## Au$_3$Ag$_3$La$_2$Ca (space group #189)
vdW-DF2 results
remark: doubtful: it includes the strain energy of another functional's geometry
energy of mixing ΔE$_{mix}$ (reference states: CaLa$_2$Ag$_6$ and CaLa$_2$Au$_6$, both in space group P6/mmm): -23.09 meV atom⁻¹